1. PuO3 (C2/c): r2SCAN largest local moment 1.79 Bohr magnetons, saturation magnetisation μ_0M_s 0.35 T, ferromagnetic stabilization energy relative to the lowest competing magnetic order 13 meV per magnetic atom
2. TiNb5InSb (Pmm2): r2SCAN (remark: the magnetic order is undecided) largest local moment 0.34 Bohr magnetons, saturation magnetisation μ_0M_s 0.00 T, absolute DOS spin polarization at EF 0.00 %, ferromagnetic stabilization energy relative to the lowest competing magnetic order -3.9 meV per magnetic atom
3. KFe2As2 (I4/mmm): r2SCAN largest local moment 2.94 Bohr magnetons, saturation magnetisation μ_0M_s 0.00 T
4. CrHfSbO6 (Pnc2): r2SCAN+U largest local moment 2.45 Bohr magnetons, saturation magnetisation μ_0M_s 0.00 T, ferromagnetic stabilization energy relative to the lowest competing magnetic order -3 meV per magnetic atom
5. Mn2BeB7 (Pm): r2SCAN largest local moment 0.83 Bohr magnetons, saturation magnetisation μ_0M_s 0.00 T, absolute DOS spin polarization at EF 0.00 %, ferromagnetic stabilization energy relative to the lowest competing magnetic order -5.4 meV per magnetic atom
6. Ba3ZnAl2Si3 (P-62m): r2SCAN+rVV10 largest local moment 0.04 Bohr magnetons, saturation magnetisation μ_0M_s 0.02 T, absolute DOS spin polarization at EF 22 %
7. Ti3Te (Pm-3n): r2SCAN+rVV10 (remark: the magnetic order is undecided) largest local moment 0.32 Bohr magnetons, saturation magnetisation μ_0M_s 0.23 T, absolute DOS spin polarization at EF 26 %, ferromagnetic stabilization energy relative to the lowest competing magnetic order 1.2 meV per magnetic atom
8. Co5CdIn10 (Pm): r2SCAN (remark: the magnetic order is undecided) largest local moment 1.56 Bohr magnetons, saturation magnetisation μ_0M_s 0.18 T, absolute DOS spin polarization at EF 57 %, ferromagnetic stabilization energy relative to the lowest competing magnetic order 3 meV per magnetic atom
9. Na4CuO3 (Immm): r2SCAN+U largest local moment 0.54 Bohr magnetons, saturation magnetisation μ_0M_s 0.00 T, ferromagnetic stabilization energy relative to the lowest competing magnetic order -186 meV per magnetic atom
10. TlGdTi2O6 (Pmc21): r2SCAN (remark: the magnetic order is undecided) largest local moment 6.89 Bohr magnetons, saturation magnetisation μ_0M_s 0.00 T, ferromagnetic stabilization energy relative to the lowest competing magnetic order 0.0 meV per magnetic atom
11. Sc2NiAl (Fm-3m): r2SCAN largest local moment 0.59 Bohr magnetons, saturation magnetisation μ_0M_s 0.00 T, absolute DOS spin polarization at EF 0.00 %, ferromagnetic stabilization energy relative to the lowest competing magnetic order -15 meV per magnetic atom
12. Fe2Ir (Cmcm): r2SCAN largest local moment 3.21 Bohr magnetons, saturation magnetisation μ_0M_s 2.09 T, absolute DOS spin polarization at EF 31 %, ferromagnetic stabilization energy relative to the lowest competing magnetic order 76 meV per magnetic atom
13. Mn3GaO6 (Ia-3): r2SCAN largest local moment 3.24 Bohr magnetons, saturation magnetisation μ_0M_s 0.00 T, ferromagnetic stabilization energy relative to the lowest competing magnetic order -35 meV per magnetic atom
14. Mn2FeB4 (Immm): r2SCAN largest local moment 2.50 Bohr magnetons, saturation magnetisation μ_0M_s 1.49 T, absolute DOS spin polarization at EF 14 %, ferromagnetic stabilization energy relative to the lowest competing magnetic order 76 meV per magnetic atom
15. La7Mo7O30 (R3): r2SCAN+U (remark: the magnetic order is undecided) largest local moment 0.45 Bohr magnetons, saturation magnetisation μ_0M_s 0.06 T, ferromagnetic stabilization energy relative to the lowest competing magnetic order 0.0 meV per magnetic atom
16. Li2NiHfO4 (P2/c): r2SCAN+U largest local moment 1.70 Bohr magnetons, saturation magnetisation μ_0M_s 0.00 T, ferromagnetic stabilization energy relative to the lowest competing magnetic order -3 meV per magnetic atom
17. TiFeCo2 (Fm-3m): r2SCAN largest local moment 3.17 Bohr magnetons, saturation magnetisation μ_0M_s 1.35 T, absolute DOS spin polarization at EF 56 %, ferromagnetic stabilization energy relative to the lowest competing magnetic order 168 meV per magnetic atom
18. Zr6MoTe2 (P-62m): r2SCAN+rVV10 (remark: the magnetic order is undecided) largest local moment 0.21 Bohr magnetons, saturation magnetisation μ_0M_s 0.07 T, absolute DOS spin polarization at EF 45 %, ferromagnetic stabilization energy relative to the lowest competing magnetic order 4 meV per magnetic atom
19. Fe2O(CO2)F4 (P2_1/c): r2SCAN+U+rVV10 largest local moment 3.76 Bohr magnetons, saturation magnetisation μ_0M_s 0.00 T, ferromagnetic stabilization energy relative to the lowest competing magnetic order -261 meV per magnetic atom
20. MnCu5AgBe3 (P4mm): r2SCAN (remark: the magnetic order is undecided) largest local moment 2.57 Bohr magnetons, saturation magnetisation μ_0M_s 0.00 T, absolute DOS spin polarization at EF 0.00 %, ferromagnetic stabilization energy relative to the lowest competing magnetic order -3.7 meV per magnetic atom
21. AlZrV2O6 (R3): r2SCAN largest local moment 1.83 Bohr magnetons, saturation magnetisation μ_0M_s 0.00 T, ferromagnetic stabilization energy relative to the lowest competing magnetic order -7 meV per magnetic atom
22. TiNb2Cu (R-3m): r2SCAN (remark: the magnetic order is undecided) largest local moment 0.26 Bohr magnetons, saturation magnetisation μ_0M_s 0.05 T, absolute DOS spin polarization at EF 17 %, ferromagnetic stabilization energy relative to the lowest competing magnetic order 0.0 meV per magnetic atom
23. CsSr2As (R-3m): r2SCAN+rVV10 largest local moment 0.16 Bohr magnetons, saturation magnetisation μ_0M_s 0.07 T, absolute DOS spin polarization at EF 38 %
24. MnCrNbO6 (P312): r2SCAN largest local moment 2.43 Bohr magnetons, saturation magnetisation μ_0M_s 0.00 T, ferromagnetic stabilization energy relative to the lowest competing magnetic order -15.2 meV per magnetic atom